Computed values

HSE06 with spin–orbit coupling run on zirconium disulphide (P6_3mc, hexagonal), negative charge carriers (e⁻) finished: Seebeck coefficient at 300 K (doping 1e+18 per cm³) = -658 μV/K, Seebeck coefficient at 300 K (doping 1e+19 per cm³) = -460 μV/K, Seebeck coefficient at 300 K (doping 1e+20 per cm³) = -267 μV/K, Seebeck coefficient at 300 K (doping 1e+21 per cm³) = -96 μV/K